We ran PBEsol + Boltzmann transport on N-adsorbed bcc Mo(111), 1 N atom per simulation cell (155 Å² surface cell) (remark: the same calculation in r2SCAN missed its lab check) and found that its surface diffuseness 1 − p (0 = fully specular) is 0.901, its slope of film resistivity versus inverse thickness per surface, thick-film limit is 10.14 μΩ cm nm, its diffuse surface scattering cross section per defect is -8.5 Å² and its excess ρ·t over the clean surface for a normalized defect density of 1 nm⁻² is -0.95 μΩ cm nm. We ran PBEsol + SOC + Boltzmann transport on P21/m AuAl(010) with a flat, clean surface (primitive surface cell, cell with β = 92°) (remark: the same calculation in r2SCAN missed its lab check on pure metals) and found that its surface diffuseness 1 − p (0 = fully specular) is 0.239, its dρ/d(1/t) per surface in the thick-film limit, averaged over transport directions is 5.00 μΩ cm nm, its dρ/d(1/t) per surface in the thick-film limit, J ∥ [100] is 7.16 μΩ cm nm, its added resistivity times thickness per surface of a thick film (current perpendicular to [100]) is 2.81 μΩ cm nm, its non-specularity 1 − p of electron scattering, unrelaxed geometry (0 if specular) is 0.239 and its dρ/d(1/t) per surface in the thick-film limit for specularity parameter p = 0 is 20.95 μΩ cm nm. When Cl-adsorbed bcc W(110), 1 Cl atom per simulation cell (114 Å² surface cell) is calculated with LAK + Boltzmann transport (remark: the same calculation in r2SCAN missed its lab check), the surface diffuseness 1 − p (0 = fully specular) is 0.142, the dρ/d(1/t) per surface in the thick-film limit, averaged over transport directions is 2.32 μΩ cm nm, the dρ/d(1/t) per surface in the thick-film limit, J ∥ [001] is 2.66 μΩ cm nm, the dρ/d(1/t) per surface in the thick-film limit, J ∥ [1-10] is 1.98 μΩ cm nm, the diffuse surface scattering cross section per defect is 12.9 Å² and the excess ρ·t over the clean surface for a normalized defect density of 1 nm⁻² is 2.11 μΩ cm nm. When hcp Ru(10-10) with 4.3 O atoms per nm², deposited at random and annealed (mean of 2 samples, cut with its top layer 0.78 Å above the next, 92 Å² surface cell) is calculated with LAK + Boltzmann transport (remark: the same calculation in r2SCAN missed its lab check), the surface diffuseness 1 − p (0 = fully specular) is 0.833, the dρ/d(1/t) per surface in the thick-film limit, averaged over transport directions is 5.63 μΩ cm nm, the dρ/d(1/t) per surface in the thick-film limit, J ∥ [1-210] is 7.42 μΩ cm nm and the dρ/d(1/t) per surface in the thick-film limit, J ∥ [0001] is 3.85 μΩ cm nm. We ran r2SCAN + Boltzmann transport on the (111) surface of L1_2 Al<sub>3</sub>Lu with one O adatom per cell (120 Å² surface cell) (remark: this method missed its lab check on pure metals) and found that its surface diffuseness 1 − p (0 = fully specular) is 0.743, its slope of film resistivity versus inverse thickness per surface, thick-film limit is 16.30 μΩ cm nm, its diffuse surface scattering cross section per defect is 12.2 Å² and its excess ρ·t over the clean surface for a normalized defect density of 1 nm⁻² is 2.67 μΩ cm nm. When F-covered fcc Ir(111), 7.8 F atoms nm⁻², random deposition followed by annealing (mean of 2 samples, 102 Å² surface cell) is calculated with PBEsol + Boltzmann transport (remark: the same calculation in r2SCAN missed its lab check), the surface diffuseness 1 − p (0 = fully specular) is 0.825 and the slope of film resistivity versus inverse thickness per surface, thick-film limit is 4.85 μΩ cm nm. We ran PBEsol + Boltzmann transport on face-centered cubic Rh(110) with a 0.5 ML homoepitaxial adlayer of randomly occupied lattice sites (mean of 2 samples, 123 Å² surface cell) (remark: the same calculation in r2SCAN missed its lab check) and found that its surface diffuseness 1 − p (0 = fully specular) is 0.810, its dρ/d(1/t) per surface in the thick-film limit, averaged over transport directions is 4.86 μΩ cm nm, its dρ/d(1/t) per surface in the thick-film limit, J ∥ [1-10] is 3.85 μΩ cm nm and its dρ/d(1/t) per surface in the thick-film limit, J ∥ [001] is 5.87 μΩ cm nm. When O-adsorbed OsAl(110) surface in the CsCl structure, 1 O atom per cell (102 Å² surface cell) is calculated with r2SCAN + Boltzmann transport (remark: this method missed its lab check on pure metals; the bare face reconstructs in this cell), the surface diffuseness 1 − p (0 = fully specular) is 0.681, the dρ/d(1/t) per surface in the thick-film limit, averaged over transport directions is 7.45 μΩ cm nm, the dρ/d(1/t) per surface in the thick-film limit, J ∥ [001] is 3.31 μΩ cm nm, the dρ/d(1/t) per surface in the thick-film limit, J ∥ [1-10] is 11.60 μΩ cm nm, the diffuse surface scattering cross section per defect is 10.4 Å² and the excess ρ·t over the clean surface for a normalized defect density of 1 nm⁻² is 1.14 μΩ cm nm. We ran r2SCAN + Boltzmann transport on Cl-covered fcc Cu(111), 4.5 Cl atoms nm⁻², random deposition followed by annealing (mean of 2 samples, 89 Å² surface cell) (remark: this method missed its lab check) and found that its surface diffuseness 1 − p (0 = fully specular) is 0.584 and its slope of film resistivity versus inverse thickness per surface, thick-film limit is 6.81 μΩ cm nm. We ran r2SCAN + Boltzmann transport on bcc Mo(110) under a thin melt-quenched TiN layer (layer of 45 atoms per nm², mean of 2 samples, 112 Å² surface cell) (remark: this method missed its lab check; a learned potential made the layer; so thin a layer can crystallize, which makes the result depend on the cell) and found that its surface diffuseness 1 − p (0 = fully specular) is 0.737, its dρ/d(1/t) per surface in the thick-film limit, averaged over transport directions is 7.77 μΩ cm nm, its dρ/d(1/t) per surface in the thick-film limit, J ∥ [001] is 8.96 μΩ cm nm and its dρ/d(1/t) per surface in the thick-film limit, J ∥ [1-10] is 6.58 μΩ cm nm. When fcc Ir(111) under a thin melt-quenched TaN layer (layer of 45 atoms per nm², mean of 2 samples, 102 Å² surface cell) is calculated with PBEsol + SOC + Boltzmann transport (remark: the same calculation in r2SCAN missed its lab check; a learned potential made the layer), the surface diffuseness 1 − p (0 = fully specular) is 0.760 and the slope of film resistivity versus inverse thickness per surface, thick-film limit is 4.74 μΩ cm nm. We ran PBEsol + Boltzmann transport on Al-terminated CsCl-type NiAl(100) roughened by 0.5 monolayer of its own atoms on random lattice sites (mean of 2 samples, 131 Å² surface cell) (remark: the same calculation in r2SCAN missed its lab check on pure metals) and found that its surface diffuseness 1 − p (0 = fully specular) is 0.833 and its slope of film resistivity versus inverse thickness per surface, thick-film limit is 9.55 μΩ cm nm. We ran r2SCAN + Boltzmann transport on Pd/Si-terminated Fe2P-type Pd2Si(0001) with one adsorbed C atom per cell (cut with its top layer 1.75 Å above the next (Pd/Si) layer, termination variant 1, 145 Å² surface cell) (remark: this method missed its lab check on pure metals) and found that its surface diffuseness 1 − p (0 = fully specular) is 0.618, its slope of film resistivity versus inverse thickness per surface, thick-film limit is 30.83 μΩ cm nm, its diffuse surface scattering cross section per defect is 80.8 Å² and its excess ρ·t over the clean surface for a normalized defect density of 1 nm⁻² is 40.32 μΩ cm nm. When Al-terminated L12 Al3Sc(211) with a flat, clean surface (primitive surface cell) is calculated with r2SCAN + Boltzmann transport (remark: this method missed its lab check on pure metals), the surface diffuseness 1 − p (0 = fully specular) is 0.643, the dρ/d(1/t) per surface in the thick-film limit, averaged over transport directions is 15.34 μΩ cm nm, the dρ/d(1/t) per surface in the thick-film limit, J ∥ [01-1] is 12.23 μΩ cm nm, the dρ/d(1/t) per surface in the thick-film limit, J ∥ [1-1-1] is 18.42 μΩ cm nm, the non-specularity 1 − p of electron scattering, unrelaxed geometry (0 if specular) is 0.671 and the dρ/d(1/t) per surface in the thick-film limit for specularity parameter p = 0 is 23.84 μΩ cm nm. When melt-quenched SiC thin film on bcc W(100) (layer of 44 atoms per nm², mean of 2 samples, 161 Å² surface cell) is calculated with PBEsol + Boltzmann transport (remark: the same calculation in r2SCAN missed its lab check; a learned potential made the layer; the bare face reconstructs in this cell), the surface diffuseness 1 − p (0 = fully specular) is 0.559 and the slope of film resistivity versus inverse thickness per surface, thick-film limit is 9.67 μΩ cm nm. We ran PBEsol + Boltzmann transport on Al/Nb-terminated D022 Al3Nb(001) with a flat, clean surface (primitive surface cell) (remark: the same calculation in r2SCAN missed its lab check on pure metals) and found that its surface diffuseness 1 − p (0 = fully specular) is 0.014, its slope of film resistivity versus inverse thickness per surface, thick-film limit is 1.51 μΩ cm nm, its non-specularity 1 − p of electron scattering, unrelaxed geometry (0 if specular) is 0.023 and its dρ/d(1/t) per surface in the thick-film limit for specularity parameter p = 0 is 109.24 μΩ cm nm.